Computed values

- SrIr2As2 in #139: DFT (r2SCAN) energy of formation -0.71 eV per atom
- YPd2Al3 in #191: DFT-PBEsol energy of formation -0.87 eV per atom
- V2TaWGe8 in #2: optB88-vdW energy of formation 0.08 eV per atom
- PdPtZn10 in #12: AM05 (remark: doubtful: it includes the strain energy of another functional's geometry) energy of formation -0.24 eV per atom
- In3AsS2 in #71: MS-PBEl energy of formation -0.29 eV per atom
- Al2In3N5 in #44: PET-OMAD-S (machine-learned potential) energy of formation -0.56 eV per atom
- B4PBiSb2 in R3m: RPA@r²SCAN energy of formation 0.31 eV per atom
- K2MgSiTe4 in #82: DFT-PBEsol energy of formation -0.66 eV per atom
- ZnSiO3 in P-1: DFT (r2SCAN) energy of formation -2.31 eV per atom [observed: ZnSiO3 (phase not stated): formation enthalpy -1263 kJ/mol (298 K)]
- HfTiVN3 in #44: DFT (r2SCAN) energy of formation -1.70 eV per atom
- Ta2VPt in #123: DFT-PBEsol energy of formation -0.32 eV per atom
- scandium niobate in #36: TM energy of formation -3.03 eV per atom
- Zr4Se7S in #8: BEEF-vdW energy of formation -1.38 eV per atom
- B4As3P in #215: DFT (r2SCAN) energy of formation -0.19 eV per atom
- Ag4Pb2S2Te3Se in #1: vdW-DF2 energy of formation -0.15 eV per atom
- PbAl2Si2O8 in #147: DFT (r2SCAN) energy of formation -2.90 eV per atom
- Ni2CuIn in P4/mmm: hybrid DFT (HSE06) energy of formation -0.08 eV per atom
- Cs2MoOF5 in #107: r²SCAN+D3(BJ)-ATM energy of formation -2.92 eV per atom
- Pt4InGa3Ge4 in #215: r²SCAN+SOC energy of formation -0.45 eV per atom
- ScInN2 in #10: DFT (LDA) energy of formation -1.11 eV per atom
- TiVAlN in P-6m2: MS-B86bl energy of formation -0.92 eV per atom
- YCd2SbO6 in #146: DFT-PBEsol energy of formation -1.91 eV per atom
- InGaB3N5 in #8: hybrid DFT (HSE06) (remark: doubtful: it includes the strain energy of another functional's geometry) energy of formation -0.44 eV per atom
- RbCsHg2As2 in #164: SevenNet-l3i5 (machine-learned potential) energy of formation -0.37 eV per atom
- AsScSeTe2 in #166: r²SCAN+rVV10 energy of formation -0.79 eV per atom
- InB4N2As3 in #160: hybrid DFT (HSE06) (remark: doubtful: it includes the strain energy of another functional's geometry) energy of formation 0.14 eV per atom
- beryllium fluoride in #122: DFT (r2SCAN) energy of formation -3.50 eV per atom [observed: BeF2 (quartz type, P3121): formation enthalpy -3.5474 eV/atom (298 K)]
- Cd6STe5 in #12: DFT (r2SCAN) (remark: doubtful: it includes the strain energy of another functional's geometry) energy of formation -0.41 eV per atom
- MgHfPd2 in #225: rSCAN energy of formation -0.73 eV per atom
- Au3TaSe4 in #215: DFT (r2SCAN) (remark: doubtful: two programs disagree under PBEsol) energy of formation -0.36 eV per atom
- Sn2Bi2Te5 in #8: DFT-PBEsol energy of formation -0.20 eV per atom
- Cs3BrI2 in #164: SCAN (remark: doubtful: it includes the strain energy of another functional's geometry) energy of formation -1.96 eV per atom